Compound & Symmetry & System & Theory & Remark & Result \\
\hline
Ir5Pt & P4/mmm & - & PET-MAD-S 1.6 (machine-learned potential) & without LO-TO splitting & ω_max(Γ) 191 cm-1 \\
Br₂CuLi₄N & Immm & (100) surface, 7.3 Å film & GGA-PBEsol & - & E_surf 0.79 J/m2 \\
AlFe₃Ge & R3̄m & (101̄1) surface, 16.8 Å film & r²SCAN & - & magnetic moment per atom 1.40 μB/atom \\
BiS₃Sc & P2₁/m & - & GGA-PBEsol & - & volume per atom 24.9 A^3/atom \\
AgCu₂Pt & P4/mmm & - & r²SCAN & - & electronic density of states near the Fermi level (within about 0.2 eV) 0.325 states/eV per atom; Fermi velocity averaged over the Fermi surface 8.429 10⁵ m/s \\
Mg₂SSe₄Zn₃ & Imm2 & (100) surface, 8.0 Å film & LDA & - & theoretical energy band gap 2.30 eV \\
FIRb & - & thin film exposing the (101) face, about 8 Å thick (on the ordered crystal's own axes), with Na for the outermost Rb & GGA-PBEsol & - & electron affinity 3.62 eV \\
AgBi₂Pt & P3̄m1 & Sb_Bi center, 1 in 18 & GGA-PBEsol & - & electronic density of states near the Fermi level (within about 0.4 eV) 0.388 states/eV per atom \\